Li2PdH4 [No. 139], (101) facet, 14.7 Å film | PET-OMat-S (machine-learned potential) | specific surface energy 0.25 J/m2
antimony tritelluride [No. 71], (010) facet, 9.4 Å film | PBEsol | specific surface energy 0.25 J/m2
rock-salt aluminium nitride, (001) facet, 10.1 Å film | PBE (remark: doubtful: it includes the strain energy of another functional's geometry) | specific surface energy 1.24 J/m2
Y2ScAlO6 [No. 187], (11-20) facet, 5.3 Å film | r2SCAN (remark: doubtful: it includes the strain energy of another functional's geometry) | specific surface energy 1.32 J/m2
indium(II) selenide [No. 58], (001) facet, 10.3 Å film | PBEsol | specific surface energy 0.49 J/m2
BaSrCuO3 [No. 44], (010) facet, 8.1 Å film | SevenNet-l3i5 (machine-learned potential) | specific surface energy 0.68 J/m2
CsCl-type caesium iodide [No. 221], (110) facet, 13.2 Å film | MACE-MPA-0 (machine-learned potential) | specific surface energy 0.14 J/m2
TiPtSi2 [Pmn21], (100) surface, 4.0 Å film | LDA (remark: doubtful: it includes the strain energy of another functional's geometry) | specific surface energy 1.53 J/m2
calcium hydride chloride [No. 194], (11-20) facet, 7.7 Å film | PBE | specific surface energy 0.47 J/m2
IrCoSi2 [P21], (001) surface, 9.2 Å film | SevenNet-l3i5 (machine-learned potential) | specific surface energy 1.16 J/m2
wurtzite indium(III) antimonide [No. 186], (11-20) facet, 7.0 Å film | PBE | specific surface energy 0.32 J/m2
Pb2CGe [R3m], (11-20) surface, 9.9 Å film | PBEsol | specific surface energy 0.93 J/m2
TiTaSi2 [No. 166], (11-20) facet, 5.4 Å film | PBE | specific surface energy 1.88 J/m2
Co2Ag [No. 139], (110) facet, 7.5 Å film | PET-OMat-S (machine-learned potential) | specific surface energy 1.51 J/m2
MnSe [Fm-3m], (001) surface, 13.1 Å film | PBEsol (remark: not the ground state) | specific surface energy 0.42 J/m2
RbBSe3 [No. 14], (010) facet, 6.1 Å film | revPBE+D3(BJ) (remark: doubtful: it includes the strain energy of another functional's geometry) | specific surface energy 0.31 J/m2
Fe2Ni3 [C2/m], (100) surface, 7.1 Å film | r2SCAN (remark: doubtful: it includes the strain energy of another functional's geometry) | specific surface energy 2.50 J/m2
LiGaGe-type lithium zinc antimonide, (10-10) facet, 7.7 Å film | SCAN (remark: doubtful: it includes the strain energy of another functional's geometry) | specific surface energy 0.88 J/m2
ordered In0.6Ga0.4As0.2Sb0.8 [No. 160], (11-20) facet, 9.0 Å film | PET-OMat-S (machine-learned potential) | specific surface energy 0.37 J/m2
α-nickel monosulfide, (10-10) facet, 14.9 Å film | PBE | specific surface energy 0.45 J/m2
LiTaO3 [Cmcm], (010) surface, 11.3 Å film | PET-OMat-S (machine-learned potential) | specific surface energy 2.70 J/m2
β-Ga2O3 [C2/m], (100) surface, 17.9 Å film | PBE+D3 (remark: doubtful: it includes the strain energy of another functional's geometry) | specific surface energy 0.72 J/m2
ordered Sc0.5In0.5N [No. 141], (001) facet, 4.5 Å film | PBEsol | specific surface energy 1.09 J/m2
CdH2 [Fm-3m], (111) surface, 11.7 Å film | PET-OMat-S (machine-learned potential) (remark: doubtful: the cells may differ in a second way, such as a distortion that only some of them made, so their differences needn't come from the stated change) | specific surface energy -0.24 J/m2
ordered In0.5Ga0.25Al0.25As [No. 8], (010) facet, 10.4 Å film | PBE (remark: doubtful: it includes the strain energy of another functional's geometry) | specific surface energy 0.51 J/m2
platinum, (001) facet, 13.7 Å film | PET-OMAD-S (machine-learned potential) | specific surface energy 2.06 J/m2; vs experimental value: Pt (Fm-3m): mean surface energy 2.28 J/m² (polycrystal)
D0a TaNi3, (100) facet, 6.3 Å film | PBEsol | specific surface energy 2.52 J/m2
SnSi2CGe2 [No. 44], (100) facet, 7.2 Å film | LDA | specific surface energy 1.00 J/m2
ordered W0.25Mo0.75C [No. 44], (100) facet, 7.2 Å film | PBEsol | specific surface energy 3.84 J/m2
ruthenium metal, (10-10) facet, 7.0 Å film | PW91 (remark: doubtful: it includes the strain energy of another functional's geometry) | specific surface energy 3.04 J/m2
orthorhombic strontium tin oxide [No. 62], (001) facet, 8.7 Å film | PBE+D3 (remark: doubtful: it includes the strain energy of another functional's geometry) | specific surface energy 1.33 J/m2
ordered In0.5Ga0.5P0.75As0.25 [No. 160], (11-20) facet, 10.2 Å film | PBE | specific surface energy 0.51 J/m2